First-principles data

We ran r2SCAN meta-GGA on hexagonal Nb2Zr (P6_3/mmc, No. 194) and found that its single-crystal elastic constant C11 is 189 GPa, its single-crystal elastic constant C12 is 130 GPa, its single-crystal elastic constant C13 is 118 GPa, its single-crystal elastic constant C33 is 199 GPa and its single-crystal elastic constant C44 is 27.1 GPa.
When cubic AuBiCa2 (Fm-3m, No. 225) is calculated with r2SCAN+rVV10, the single-crystal elastic constant C11 is 102 GPa, the single-crystal elastic constant C12 is 21.2 GPa and the single-crystal elastic constant C44 is 21.9 GPa.